{"formula": "hydroxylated monoclinic HfO2(-111), with 2.3 terminal OH and 2.3 bridging OH per nm²", "case": "Hf atom (in C2H6HfN; bonded to N, and to 4 O of the surface) of the adsorbed product of the step O-H* + (O)2Hf(NMe2)2* → (O)3Hf(NMe2)* + HNMe2 (earlier: Hf(NMe2)4 binds at O-H and loses NMe2 as HNMe2, then the grafted group loses NMe2 as HNMe2 to another O-H), coverage 0.76 per nm²", "xc": "PBEsol ΔSCF on r²SCAN+rVV10 geometries", "remark": "its lab check passed, but had no case like this; its calibration, in a metal, may not carry over; the product may have lower forms; less sure for a transition metal in a compound", "core-level Hf 4f7/2 binding energy (from the vacuum level of the adsorbate-free surface, calibrated to one measured line) [eV]": 19.95}
{"formula": "α-cristobalite SiO2(101) with 4.9 single silanols per nm²", "case": "Hf atom (in C8H19HfN2; bonded to 2 N and C, and to 2 O of the surface) of the adsorbed product of the step O-Hf(NEt2)3* → O-Hf(NEt2)(NEtCHMe)* + HNEt2 (earlier: Hf(NEt2)4 binds at O-H and loses NEt2 as HNEt2), coverage 0.61 per nm²", "xc": "PBEsol ΔSCF on r²SCAN+rVV10 geometries", "remark": "its lab check passed, but had no case like this; its calibration, in a metal, may not carry over; the product may have lower forms; less sure for a transition metal in a compound", "core-level Hf 4f7/2 binding energy (from the vacuum level of the adsorbate-free surface, calibrated to one measured line) [eV]": 20.50}
{"formula": "β-Si3N4 (0001) facet functionalized with NH2 at 6.0/nm² and NH at 6.0/nm²", "case": "Hf atom (bonded to 4 Br, and to N of the surface) of intact adsorbed HfBr4, coverage 0.67 × 10¹⁴ cm⁻²", "xc": "HSE06 ΔSCF on r²SCAN+rVV10 geometries", "remark": "its lab check passed, but had no case like this; its calibration, in a metal, may not carry over; less sure, as electrons probably drifted into a level that the hole pulls down; less sure for a transition metal in a compound", "core-level Hf 4f7/2 binding energy (from the vacuum level of the adsorbate-free surface, calibrated to one measured line) [eV]": 21.37}